First-principles data

* a free-standing (001) film of 5 cation layers cut from anatase (I41/amd) TiO2, bare: r²SCAN+rVV10 (remark: not checked against measurements) ⟨q_Bader⟩ of cations in cation layer 1 (surface layer = 1, average of both faces) 2.28 e, ⟨q_Bader⟩ of cations in cation layer 2 (surface layer = 1, average of both faces) 2.36 e, ⟨q_Bader⟩ of cations in cation layer 3 (surface layer = 1, average of both faces) 2.37 e
* substrate-free HfO2 film 5 cation layers thick, cut parallel to the (111) plane of the cubic Fm-3m crystal, with 2 H2O taken up on each face per 44 Å² cell: r²SCAN+rVV10 (remark: not checked against measurements; the film left that phase as it relaxed, and what it became depends on the search) ⟨q_Bader⟩ of cations in cation layer 1 (surface layer = 1, average of both faces) 2.66 e, ⟨q_Bader⟩ of cations in cation layer 2 (surface layer = 1, average of both faces) 2.66 e, ⟨q_Bader⟩ of cations in cation layer 3 (surface layer = 1, average of both faces) 2.67 e
* substrate-free Hf0.5Zr0.5O2 film with a thickness of 8 cation layers, cut parallel to the (101) plane of the polar Pca21 crystal, polar axis c, Hf and Zr in alternate planes, at -1.5% biaxial strain, with 1 × (OH⁻ added on the positive face and H⁺ added on the negative face) per 36 Å² cell: r²SCAN+rVV10 (remark: not checked against measurements) mean QTAIM charge of the cations in cation plane 1 from the surface at the positive end of the polarization 2.60 e, mean QTAIM charge of the cations in cation plane 2 from the surface at the positive end of the polarization 2.65 e, mean QTAIM charge of the cations in cation plane 3 from the surface at the positive end of the polarization 2.67 e, mean QTAIM charge of the cations in cation plane 4 from the surface at the positive end of the polarization 2.67 e, mean QTAIM charge of the cations in cation plane 5 from the surface at the positive end of the polarization 2.67 e, mean QTAIM charge of the cations in cation plane 6 from the surface at the positive end of the polarization 2.67 e
* substrate-free ZrO2 film with a thickness of 5 cation layers, cut parallel to the (111) plane of the polar Pca21 crystal, polar axis c, with 1 × (O²⁻ added on the positive face and O²⁻ taken off on the negative face) per 46 Å² cell: r²SCAN+rVV10 (remark: not checked against measurements) mean QTAIM charge of the cations in cation plane 1 from the surface at the positive end of the polarization 2.63 e, mean QTAIM charge of the cations in cation plane 2 from the surface at the positive end of the polarization 2.68 e, mean QTAIM charge of the cations in cation plane 3 from the surface at the positive end of the polarization 2.68 e, mean QTAIM charge of the cations in cation plane 4 from the surface at the positive end of the polarization 2.68 e, mean QTAIM charge of the cations in cation plane 5 from the surface at the positive end of the polarization 2.64 e